DFT results

The reaction C2H5O* → C2H4 + OH* at a full inhibitor layer of ethanol (bound by EtOH + OH* → C2H5O* + H2O; 3.4 per nm²) on amorphous SiO2 with 4.1×10¹⁴ OH/cm² (1.45 nm² cell) was studied in transition-state theory on rev-vdW-DF2//r2SCAN+rVV10 (remark: r2SCAN+rVV10 missed its lab check on layers' densities and losses; one patch of a glass that a learned potential made; the slab has a lower form; with estimated vibrations), where its log10 of the first-order rate constant of the forward reaction in s⁻¹ at 250 °C equals -9.2. Within transition-state theory on r2SCAN+rVV10, MoO2Cl2 adsorbed on a full inhibitor layer of butylphosphonic acid (bound by BuPO3H2 → PC4H10O3* + ½ H2; 5.9 per nm²) on clean Mo(110) surface (1.54 nm² cell) (remark: not checked against measurements; the adsorbed precursor is ionized, so this holds only at about one per cell; with estimated vibrations) is found to have an Arrhenius activation energy Ea,des for desorption of the intact molecule, T = 400 °C of 0.61 eV, a log10 of the desorption prefactor of the molecularly adsorbed species in s⁻¹ at 400 °C of 16.4, a log10 of the rate constant for non-dissociative desorption in s⁻¹ at 250 °C of 10.5, a log10 of the rate constant for non-dissociative desorption in s⁻¹ at 400 °C of 11.9 and a log10 of the rate constant for non-dissociative desorption in s⁻¹ at 550 °C of 12.7. An O atom (bonded to 1 In, 2 Ga and 1 Zn; 2.75 Å from the defect) at interstitial H (charge -1; as H on metal; nearest metals Ga at 1.7 Å, Zn at 1.7 Å, Ga at 3.0 Å, In at 3.3 Å and Ga at 3.4 Å) in amorphous InGaZnO4 was studied in HSE06 on r2SCAN geometries (remark: such values missed their lab check; a learned potential made the glass; the structure isn't a minimum in HSE06; usually not the lowest form at this charge), where its ¹⁷O quadrupolar coupling constant C_Q equals -3.23 MHz. The reaction Si2H6(g) → Si2H5* + H* (dissociative adsorption) at the two atoms of one dimer (bare Ge and bare Ge) on clean Ge(001)-(2×1) under −1.5% biaxial strain (2.48 nm² cell) was studied in rev-vdW-DF2//r2SCAN+rVV10 (remark: r2SCAN+rVV10 missed its lab check on barriers), where its barrier height referenced to the adsorbed state equals 0.59 eV, its saddle-point energy relative to the separated reactants equals 0.18 eV, its activation energy of the reverse reaction equals 1.54 eV and its overall energy barrier (largest rise from any state to a later one) equals 0.59 eV. Within rev-vdW-DF2, the reaction AlH2(Cp)* → AlH2* + (Cp)* on Al-terminated γ-TiAl(110) (remark: this method missed its lab check) is found to have an apparent activation energy relative to the gas-phase reactant of -1.49 eV. Within rev-vdW-DF2, the reaction Ru(CH3C(CH)C(CH2)CH3)(CO)3* → Ru(CO)3* + CH3C(CH)C(CH2)CH3* on Ru/Si-terminated CsCl-type RuSi(110) (remark: this method puts whole depositions too far uphill) is found to have a reaction energy relative to isolated adsorbed species, without coadsorbate interactions of -0.38 eV. Within HSE06-D3(BJ)//r2SCAN+rVV10, the reaction SiCl2(g) + Cl* → SiCl3* (insertion in a surface bond) at a surface Si atom on Cl-covered pseudomorphic Si0.5Ge0.5(001)-2×1 with the in-plane lattice of Si, film strain −2.0% (2.36 nm² cell) (remark: not checked against measurements; one random arrangement of the alloy) is found to have a reactant adsorption energy (negative if bound) of -0.41 eV and an energy of the product relative to the separated reactants of -1.79 eV. the hcp Ru(0001) / B32 LiAl(110) junction (listed from the bottom up, matched at 14:3 surface cells, strained by up to 2.2%, each crystal's close-packed rows turned from the last one's by 4°) was studied in DFT-PBEsol (remark: the same calculation in r2SCAN missed its lab check; an idealized interface; a lower structure may exist), where its Wad (LiAl on Ru) equals 3.50 J m⁻². heavily antimony-doped 4H-SiC (P6_3mc) with 1.56% carbon-site substitution (7.6×10²⁰ cm⁻³) (periodic array of neutral dopants, site beside 4 Si (hexagonal), at the undoped r2SCAN lattice, site symmetry 3m, no spin-orbit coupling) was studied in HSE06 on r2SCAN geometries (remark: not checked against measurements; another form is close in energy, and other methods may prefer it), where its ΔEC on doping (host-core aligned) equals -0.109 eV, its unfolded spectral weight of the conduction band minimum equals 89 % and its CBM weight on Sb equals 2.8 %. Within r2SCAN+rVV10, the reaction O-H* + Mo(NtBu)2(NMe2)2 → O-Mo(NtBu)2(NMe2)* + HNMe2 (Mo(NtBu)2(NMe2)2 = bis(tert-butylimido)bis(dimethylamido)molybdenum) at a full inhibitor layer of (dimethylamino)trimethylsilane (bound by SiMe3(NMe2) + H* → SiC3H9* + C2H7N; 2.7 per nm²), less one molecule per cell, on amorphous Al2O3 with 7.2 OH per nm² (1.11 nm² cell) (remark: not checked against measurements; from a constrained structure, not a true saddle; one patch of a glass that a learned potential made; the slab has a lower form; the true top may be higher) is found to have an ETS − E(separated reactants) of -0.32 eV and a ΔETS, inhibited minus uninhibited surface, each at its best site of 0.86 eV. Within transition-state theory on CCSD(T)//PBE0-D3(BJ), the gas-phase reaction InH2Br → InH + HBr (remark: not checked against measurements) is found to have a log10[k∞(200 °C)/s⁻¹] of -5.9, a log10[k∞(300 °C)/s⁻¹] of -2.5 and a log10[k∞(400 °C)/s⁻¹] of -0.1. Within r2SCAN ΔSCF, a vacancy on the Ca sublattice in cubic CaF2 (Fm-3m) (charge -2, atom: Ca with 8 F at 2.25 to 2.40 Å, 3.8 Å from the defect) (remark: such values missed their lab check, which had only other elements) is found to have a Ca 2p binding energy shift with respect to the pristine bulk of -1.08 eV, an initial-state component of the calcium 2p XPS chemical shift, referenced to the defect-free host of -1.07 eV and a core-hole screening component of the calcium 2p XPS chemical shift vs. the defect-free crystal of -0.01 eV. RuH2(PF3)2(ads) → RuH2(PF3)(ads) + PF3(ads) on Ru(0001) was studied in r2SCAN+rVV10//rev-vdW-DF2 (remark: the same calculation in rev-vdW-DF2 missed its lab check; a ligand is bound by another atom than usual; an earlier saddle may be higher), where its ETS − EIS, with the adsorbed reactant as initial state equals 0.45 eV. Within DFT-PBEsol, the band of the symmetric N-H stretch of NH2 bonded to Si (one mode per cell) at the reacting site before the step N-HfCl3* + NH3 → N-HfCl2(NH2)* + HCl (earlier: HfCl4 binds at N-H and loses Cl as HCl) on NH2/NH-terminated β-Si3N4(0001) (6.0 NH2 nm⁻², 6.0 NH nm⁻²) (1.5 nm² cell) (remark: such values missed their lab check in r2SCAN+rVV10) is found to have a harmonic wavenumber of 3453 cm⁻¹. Within optB88-vdW//rev-vdW-DF2, the elementary step AlH(N(CH3)3)* → Al(N(CH3)3)* + H* over W(110) (remark: the same calculation in rev-vdW-DF2 missed its lab check) is found to have an ETS − EIS, with the adsorbed reactant as initial state of 0.12 eV. Within scalar-relativistic r2SCAN, an isolated pair of neutral Ge and Ir atoms (lowest electronic state found, spin-unrestricted) is found to have a ⟨S**2⟩ at r = 0.8 Å of 0.76, a ⟨S**2⟩ at r = 0.9 Å of 0.76, a ⟨S**2⟩ at r = 1 Å of 0.75, a ⟨S**2⟩ at r = 1.1 Å of 0.75, a ⟨S**2⟩ at r = 1.2 Å of 0.75 and a ⟨S**2⟩ at r = 1.3 Å of 0.76. Within ωB97X-D3(BJ), gaseous Al(NEtMe2)⁺ (singlet, cation of: (ethyldimethylamine)aluminium) is found to have a Hirshfeld partial charge on aluminum of 0.48 e and a Hirshfeld charge on the ethyldimethylamine ligand of 0.51 e. O on N's site next to Si on Al's site in wurtzite AlN (P63mc) (in its lowest form at each charge) was studied in DD-r2SCAN (remark: not checked against measurements), where its relaxation volume ΔV_rel of the -1 charge state, Fermi energy at the valence band edge equals 3.2 Å3, its defect relaxation volume in charge state -1 at EF = E_CBM equals -3.8 Å3, its sensitivity of the defect formation energy to biaxial tensile strain in the (001) plane, charge state -1, electron chemical potential at the VBM equals -111 meV/%, its rate of change of the formation energy with uniaxial-stress tensile strain along [100], q = -1, Fermi energy at the valence band edge, lowest value over orientations equals -61 meV/% and its strain coefficient of the formation energy (tension positive) for uniaxial loading along [100] with free lateral relaxation, most positive over orientations, charge -1, Fermi level at EV equals 4 meV/%. Within PBEsol + defect scattering theory, a Ta substitutional on Ni in cubic NiAl (Pm-3m) (remark: not checked against measurements) is found to have a specific residual resistivity (dilute limit) of 20.9 μΩ cm per at.%. Within r2SCAN ΔSCF on HSE06 geometries, an O atom (bonded to 1 C at 1.40 Å, 1 Ga at 2.02 Å and 1 Al at 2.03 Å; bonded to the added C; 0.2 Å into the amorphous InGaZnO4 from the interface) at C on O's site with added H (charge +4; spin moment 1 μB; 0.4 Å into the amorphous InGaZnO4 from the interface) in a stack of a-Al2O3/a-InGaZnO4 stack (remark: atoms' shifts narrowly missed their lab check; one small model of the interface; the mean of any spin-split line; includes a wider rearrangement of the stack; atoms move off their sites; a lower structure may be missing) is found to have an O 1s core-level shift with respect to the mean binding energy in the interior of a-InGaZnO4 without the defect of 1.77 eV. Within optB88-vdW//rev-vdW-DF2, cleavage of nitrogen from surface-bound CH2N, with CH2 and N both staying adsorbed, on Mo5Si3(110) terminated by silicon (remark: not checked against measurements) is found to have a reaction energy relative to isolated adsorbed species, without coadsorbate interactions of -0.16 eV. Within ωB97M-V//ωB97X-D3(BJ), gaseous TiCp2Me (name: bis(cyclopentadienyl)(methyl)titanium) is found to have a proportion of Ti 3d character in the vertically ionised molecular orbital of 85 %, a proportion of C 2p character in the vertically ionised molecular orbital of 7 %, a proportion of Ti 4s character in the vertically ionised molecular orbital of 4 % and an RMS radius of the orbital vacated by vertical ionization of 1.3 Å. Within B2GP-PLYP-D3(BJ)//ωB97X-D3(BJ), the gas-phase ion-pair formation e⁻ + MoCl3(OiPr) → MoCl2(OiPr)⁺ + Cl⁻ + e⁻ (remark: not checked against measurements) is found to have a thermodynamic threshold energy at 0 K of 7.57 eV. Ca-Si co-doped h-BN-like AlN (25% Ca, 25% Si of cation sites), constrained to be planar (stress-free, one quasi-random Al24Ca12Si12N48 cell) was studied in r2SCAN+rVV10, where its effective coordination number of N equals 3.2 and its average length of bonds to N equals 1.878 Å. gaseous TaCl4 (name: tantalum tetrachloride) was studied in r2SCAN-D4//ωB97X-D3(BJ) (remark: not checked against measurements; a ground state's spin is unsure), where its adiabatic electron affinity (EA_a) equals 1.70 eV and its VDE (anion) equals 2.21 eV. cleavage of hydrogen from surface-bound CH3CH2C, with CH3CHC and H both staying adsorbed, on NiSi2(111) terminated by silicon was studied in rev-vdW-DF2 (remark: not checked against measurements), where its reaction energy relative to isolated adsorbed species, without coadsorbate interactions equals -0.06 eV. The etch step *OH + *OH → *O + H2O(g) (H2O forming from OH and a neighbouring OH; once the site has reacted with 2 HF) on bare anatase TiO2(101) (1.16 nm² cell) was studied in rev-vdW-DF2//r2SCAN+rVV10 (remark: not checked against measurements; the initial surface may have a lower form), where its reaction energy to the separated products equals 0.97 eV and its ΔEr for forming the adsorbed products, before they desorb equals 0.30 eV. An O atom (bonded to 1 Ga and 2 Zn at 1.80 to 1.99 Å) in amorphous In-Ga-Zn-O (In:Ga:Zn = 1:3:6) (defect-free, quenched sample 2) was studied in LAK on r2SCAN geometries (remark: such values missed their lab check; a learned potential made the glass), where its ¹⁷O quadrupolar coupling constant C_Q equals 5.17 MHz. gaseous HOSO3 was studied in ωB97M-V//ωB97X-D3(BJ) (remark: not checked against measurements), where its adiabatic electron affinity (EA_a) equals 4.74 eV. A Ti substitutional on Hf in ferroelectric orthorhombic HfO2 (in its lowest form at each charge) was studied in DFT (r2SCAN) (remark: not checked against measurements), where its relaxation volume ΔV_rel of the -1 charge state, Fermi energy at the valence band edge equals -1.1 Å3 and its defect relaxation volume in charge state -1 at EF = E_CBM equals -2.9 Å3. Within DFT (LDA), wurtzite GaN with Zn on 12.5% of the cation sites and compensating vacancies on 4.17% of the N sites (stress-free, one quasi-random Ga42Zn6N46 cell, uniform polarization reversal through the layered hexagonal structure) is found to have a switched charge density along c divided by two (Ps) of 127.6 μC/cm². Si(111), with one Cl on each top Si atom, after replacing 7.8 Cl per nm² by F (1.15 nm² cell) was studied in r2SCAN+rVV10 (remark: from a provisional projection), where its ⟨ICOHP⟩ of intact Si–Si back bonds, before modification, surface Si sites taking up 1 added F equals -5.52 eV and its avg. ICOHP (Si–Si back bonds, intact), after modification, surface Si bound to 1 added F equals -5.70 eV.